Computed values

DFT (r2SCAN) run on TlSbO3 (R-3, #148) finished: hole effective mass in the heaviest direction = 1.35 m0, energy separation to the next band at the valence band maximum = 1.57 eV, smallest splitting between the lowest and next conduction bands near the conduction band minimum = 1.94 eV, smallest energy separation to the next band among states near the valence band maximum = 1.42 eV
r²SCAN+rVV10 run on TiIrBi (F-43m) finished: hole effective mass in the heaviest direction = 0.88 m0, energy separation to the next band at the valence band maximum = 0.00 eV, smallest splitting between the lowest and next conduction bands near the conduction band minimum = 0.38 eV, smallest energy separation to the next band among states near the valence band maximum = 0.00 eV, average effective mass of the heavier carrier = 0.88 m0
r²SCAN+rVV10 run on In2Te2Se (Cc, #9) finished: hole effective mass in the heaviest direction = 2.01 m0, energy separation to the next band at the valence band maximum = 0.03 eV, smallest splitting between the lowest and next conduction bands near the conduction band minimum = 0.11 eV, smallest energy separation to the next band among states near the valence band maximum = 0.01 eV
r²SCAN+rVV10 run on As4S (Pmma) finished: hole effective mass in the heaviest direction = 1.54 m0, energy separation to the next band at the valence band maximum = 0.14 eV, smallest splitting between the lowest and next conduction bands near the conduction band minimum = 0.42 eV, smallest energy separation to the next band among states near the valence band maximum = 0.04 eV, mean in-plane effective mass of holes m_h* = 0.65 m0
a calculation of effective masses (r²SCAN on HSE06's structure, without spin-orbit coupling) run on YCuAsI (P-3m1, #164) finished: hole effective mass in the heaviest direction = 5.49 m0, energy separation to the next band at the valence band maximum = 0.00 eV, smallest splitting between the lowest and next conduction bands near the conduction band minimum = 0.55 eV, smallest energy separation to the next band among states near the valence band maximum = 0.00 eV, average effective mass of the heavier carrier (r2SCAN) = 1.72 m0
DFT (r2SCAN) run on I-copper tungsten selenide finished: hole effective mass in the heaviest direction = 4.39 m0, energy separation to the next band at the valence band maximum = 0.01 eV, smallest splitting between the lowest and next conduction bands near the conduction band minimum = 0.00 eV, smallest energy separation to the next band among states near the valence band maximum = 0.00 eV, r2SCAN hole effective mass averaged in the layer plane = 0.80 m0
r²SCAN+rVV10 run on SiTeSe (Cc, #9) finished: hole effective mass in the heaviest direction = 3.78 m0, energy separation to the next band at the valence band maximum = 0.92 eV, smallest splitting between the lowest and next conduction bands near the conduction band minimum = 0.00 eV, smallest energy separation to the next band among states near the valence band maximum = 0.63 eV
DFT (r2SCAN) run on rutile tin dioxide finished: hole effective mass in the heaviest direction = 1.95 m0, energy separation to the next band at the valence band maximum = 0.77 eV, smallest splitting between the lowest and next conduction bands near the conduction band minimum = 4.90 eV, smallest energy separation to the next band among states near the valence band maximum = 0.63 eV
r²SCAN+rVV10 run on In3AsSe2I2 (Imm2, #44) (remark: or more) finished: hole effective mass in the heaviest direction = 50 m0
r²SCAN+rVV10 run on BiSI (P3m1) finished: hole effective mass in the heaviest direction = 1.59 m0, energy separation to the next band at the valence band maximum = 0.52 eV, smallest splitting between the lowest and next conduction bands near the conduction band minimum = 0.68 eV, smallest energy separation to the next band among states near the valence band maximum = 0.35 eV, electron effective mass averaged in the layer plane = 1.25 m0
DFT (r2SCAN) run on Al2Te5 (C2/m, #12) finished: hole effective mass in the heaviest direction = 1.56 m0, energy separation to the next band at the valence band maximum = 0.49 eV, smallest splitting between the lowest and next conduction bands near the conduction band minimum = 0.35 eV, smallest energy separation to the next band among states near the valence band maximum = 0.20 eV, average in-plane electron effective mass (r2SCAN) = 0.46 m0
DFT (r2SCAN) run on coesite (silica) (C2/c, #15) finished: hole effective mass in the heaviest direction = 9.04 m0, energy separation to the next band at the valence band maximum = 0.08 eV, smallest splitting between the lowest and next conduction bands near the conduction band minimum = 2.56 eV, smallest energy separation to the next band among states near the valence band maximum = 0.04 eV, energy of the lowest opposite-spin conduction state above the conduction band minimum = 0.00 eV, magnitude of the exchange splitting of the valence band edge = 0.00 eV